First-principles data

According to DFT (PBEsol), tantalum incorporated on the niobium sublattice (next to 6 N) in Nb3CN2 (space group P-6m2) (1 out of 12) has a mean density of states in a window of roughly ±0.4 eV centred on EF of 0.388 states/eV per atom.
According to DFT (PBEsol), Mo substituting for Hf (next to 2 C and 4 N) in TiHf2C2N (space group I4mm) (1 in 10) has a mean density of states in a window of roughly ±0.4 eV centred on EF of 0.227 states/eV per atom.
According to DFT (PBE), Ga4P3N (space group P-43m) (remark: doubtful) has a mean density of states in a window of roughly ±0.4 eV centred on EF of 0.038 states/eV per atom.
According to rev-vdW-DF2, Al4HfZrC5 (space group R3m) has a mean density of states in a window of roughly ±0.4 eV centred on EF of 0.153 states/eV per atom.
According to DFT (PBE), sulfur incorporated on the nitrogen sublattice (site 3 of 3) in ordered Hf0.2Ti0.8N (space group R-3m) (S doping level: 20%) has a mean density of states in a window of roughly ±0.4 eV centred on EF of 0.507 states/eV per atom.
At the DFT-LDA level, Fe3Co2NiSn6 (space group Cmmm) shows a mean density of states in a window of roughly ±0.4 eV centred on EF of 0.835 states/eV per atom, a spin polarisation in the vicinity of the Fermi level of -21.23 % and a largest on-site spin moment of 1.816 μB.
At the optB88-vdW level, As substituting for Te in Ti3Se4Te2 (space group P-3m1) (1 in 8) shows a mean density of states in a window of roughly ±0.4 eV centred on EF of 0.404 states/eV per atom.
According to rev-vdW-DF2, iron incorporated on the tungsten sublattice in NbWS2Te2 (space group P-6m2) (1 out of 4) has a mean density of states in a window of roughly ±0.4 eV centred on EF of 0.523 states/eV per atom, a spin polarisation in the vicinity of the Fermi level of 9.25 %, a total magnetization of the cell of 0.566 μB and a largest on-site spin moment of 0.671 μB.